rhombohedral BiSb₃Te₆ (R3m, No. 160), temperature: 300, bands: hse06 / Boltzmann transport with scattering in proportion to the density of states (r2SCAN's bands fitted to HSE06's, with spin-orbit coupling) / thermopower of the undoped material at 300 K with DOS-proportional scattering 148 μV/K